Simulation summary

PBEsol ΔSCF on r2SCAN geometries gives Ba on Hf's site next to S on O's site in monoclinic HfO2 [P21/c] (charge 0, on the O site with 3 Hf at 2.04 to 2.14 Å, atom: S with 1 O at 1.68 Å, 5 Hf at 2.42 to 3.24 Å and 1 Ba at 2.74 Å, part of the defect) (remark: such values missed their lab check, which had only other elements) a core-level S 2p binding-energy shift (relative to S on O's site at charge 0) of 2.63 eV. HSE06 ΔSCF on r2SCAN geometries gives a complex of substitutional beryllium on the gallium site and substitutional sulfur on the arsenic site in CuAu-type InGaAs2 (In and Ga in alternate (001) planes (the real alloy is mostly random), charge 0, atom: S with 1 Be at 2.31 Å, 1 Ga at 2.51 Å and 2 In at 2.64 Å, part of the defect) (remark: such values missed their lab check, which had only other elements; one k-point can split like atoms by about 0.3 eV) a core-level S 2p binding-energy shift (relative to S on As's site at charge +1) of -0.25 eV.